Calculated properties

α-quartz SiO$_{2}$, tin–boron complex (Sn$_{\mathrm{Si}}$–B$_{\mathrm{Si}}$), net charge -1 e by r²SCAN -> net atomic charge from Bader analysis for one O atom 0.8 Å from the center of the defect -1.34 e, net atomic charge from Bader analysis for one O atom 1.9 Å from the center of the defect -1.60 e, net atomic charge from Bader analysis for one O atom 2.5 Å from the center of the defect -1.60 e, Bader charge on a single O atom at 2.6 Å from the defect centre, the lower of 2 distinct values there -1.59 e, Bader charge on a single O atom at 2.6 Å from the defect centre, the higher of 2 distinct values there -1.45 e, net atomic charge from Bader analysis for one O atom 2.9 Å from the center of the defect -1.45 e
a-InGaZnO$_{4}$ model prepared by cooling at 270 K/ps, O atom (bonded to 1 In, 2 Ga and 1 Zn; to 1 In and 2 Ga without the defect; 3.92 Å from the defect) at an O vacancy holding one H (charge +1; as H on metal; the missing O was bonded to 1 In and 3 Zn; nearest metals Zn at 1.9 Å, Zn at 1.9 Å, Zn at 2.3 Å, In at 2.4 Å and Ga at 3.6 Å) by HSE06 on r²SCAN geometries (remark: such values missed their lab check; a learned potential made the glass) -> ¹⁷O QCC (C_Q) 3.07 MHz